| formula | space group | theory | result |
|---|---|---|---|
| Ca6RuTe2 | P-62m | r2SCAN+rVV10 | average Bader charge of Ca 1.23 e; average Bader charge of Ru -3.86 e; average Bader charge of Te -1.76 e |
| Sr2GaPaO6 | No. 14 | DFT (r2SCAN) | average Bader charge of Sr 1.62 e; average Bader charge of Ga 2.00 e; average Bader charge of Pa 2.85 e; average Bader charge of O -1.35 e |
| CePd2In | No. 194 | DFT (r2SCAN) | average Bader charge of Ce 1.53 e; average Bader charge of Pd -0.89 e; average Bader charge of In 0.25 e |
| GdZrSb | I4/mmm | r2SCAN+rVV10 | average Bader charge of Gd 1.30 e; average Bader charge of Zr 0.60 e; average Bader charge of Sb -1.89 e |
| Ti3C2 | No. 70 | DFT (r2SCAN) | average Bader charge of Ti 1.39 e; average Bader charge of C -2.08 e |
| Sc2AgGe2 | No. 127 | DFT (r2SCAN) | average Bader charge of Sc 1.53 e; average Bader charge of Ag -0.68 e; average Bader charge of Ge -1.19 e |
| Ba3Sr3Ca8 | C2/m | DFT (r2SCAN) | average Bader charge of Ba 0.46 e; average Bader charge of Sr 0.32 e; average Bader charge of Ca -0.23 e |
| C18H6F18N2 | No. 2 | r2SCAN+rVV10 | average Bader charge of C 0.77 e; average Bader charge of H 0.11 e; average Bader charge of N -1.28 e; average Bader charge of F -0.66 e |
| Mg2InVO6 | No. 146 | DFT (r2SCAN) | average Bader charge of Mg 1.76 e; average Bader charge of In 1.94 e; average Bader charge of V 2.37 e; average Bader charge of O -1.31 e |
| CaVO3 | No. 2 | r2SCAN+U | average Bader charge of Ca 1.59 e; average Bader charge of V 2.19 e; average Bader charge of O -1.26 e |
| Ta2NiP | No. 11 | DFT (r2SCAN) | average Bader charge of Ta 1.18 e; average Bader charge of Ni -0.97 e; average Bader charge of P -1.40 e |
| Ca3Ga4Al7 | No. 12 | DFT (r2SCAN) | average Bader charge of Ca 1.31 e; average Bader charge of Ga -1.95 e; average Bader charge of Al 0.55 e |
| La2IrPtZn4 | No. 38 | DFT (r2SCAN) | average Bader charge of La 1.47 e; average Bader charge of Ir -1.44 e; average Bader charge of Pt -1.40 e; average Bader charge of Zn -0.03 e |
| Rb2Te3 | Pnma | r2SCAN+rVV10 | average Bader charge of Rb 0.78 e; average Bader charge of Te -0.52 e |
| BaNiCuSb2 | I-4m2 | DFT (r2SCAN) | average Bader charge of Ba 1.27 e; average Bader charge of Ni -0.21 e; average Bader charge of Cu -0.06 e; average Bader charge of Sb -0.50 e |
| Rb4AmO4 | No. 12 | DFT (r2SCAN) | average Bader charge of Rb 0.78 e; average Bader charge of Am 2.23 e; average Bader charge of O -1.33 e |
| CaRhAs2 | No. 129 | DFT (r2SCAN) | average Bader charge of Ca 1.41 e; average Bader charge of Rh -0.32 e; average Bader charge of As -0.54 e |
| SrLa2In2 | P4/mbm | DFT (r2SCAN) | average Bader charge of Sr 1.03 e; average Bader charge of La 1.15 e; average Bader charge of In -1.67 e |
| W2O2(PO4)(P2O7) | No. 14 | r2SCAN+U | average Bader charge of W 3.06 e; average Bader charge of P 3.91 e; average Bader charge of O -1.37 e |
| CaNiSi2 | R-3m | DFT (r2SCAN) | average Bader charge of Ca 1.36 e; average Bader charge of Ni -0.80 e; average Bader charge of Si -0.28 e |
| Ba8Sr2In | No. 2 | DFT (r2SCAN) | average Bader charge of Ba 0.39 e; average Bader charge of Sr -0.39 e; average Bader charge of In -2.34 e |
| Cu6AuGa2 | Immm | DFT (r2SCAN) | average Bader charge of Cu 0.00 e; average Bader charge of Au -0.60 e; average Bader charge of Ga 0.29 e |
| Tutton salt K2Ni(SO4)2·6H2O | - | r2SCAN+U | average Bader charge of K 0.90 e; average Bader charge of Ni 1.41 e; average Bader charge of H 0.64 e; average Bader charge of S 4.06 e; average Bader charge of O -1.36 e |
| MgSc2F8 | No. 12 | DFT (r2SCAN) | average Bader charge of Mg 1.80 e; average Bader charge of Sc 2.27 e; average Bader charge of F -0.79 e |
| PbHg2TeO6 | R-3 | DFT (r2SCAN) | average Bader charge of Pb 1.51 e; average Bader charge of Hg 1.06 e; average Bader charge of Te 3.38 e; average Bader charge of O -1.17 e |
| SrCa2IrO5 | Immm | DFT (r2SCAN) | average Bader charge of Sr 1.62 e; average Bader charge of Ca 1.55 e; average Bader charge of Ir 1.73 e; average Bader charge of O -1.29 e |
| Pt3SnBi5 | No. 10 | r2SCAN+rVV10 | average Bader charge of Pt -0.92 e; average Bader charge of Sn 0.66 e; average Bader charge of Bi 0.42 e |
| Ba3SiO3(PO4)(OH) | No. 5 | DFT (r2SCAN) | average Bader charge of Ba 1.65 e; average Bader charge of H 0.59 e; average Bader charge of Si 3.29 e; average Bader charge of P 3.85 e; average Bader charge of O -1.58 e |
| MgAg5 | No. 189 | DFT (r2SCAN) | average Bader charge of Mg 1.57 e; average Bader charge of Ag -0.31 e |
| AgAu6Bi | P4/mmm | DFT (r2SCAN) | average Bader charge of Ag 0.31 e; average Bader charge of Au -0.18 e; average Bader charge of Bi 0.76 e |
| Np2Sb | No. 194 | DFT (r2SCAN) | average Bader charge of Np 0.34 e; average Bader charge of Sb -0.69 e |
| Gd3CmZr4O14 | No. 166 | DFT (r2SCAN) | average Bader charge of Gd 2.21 e; average Bader charge of Cm 2.16 e; average Bader charge of Zr 2.68 e; average Bader charge of O -1.39 e |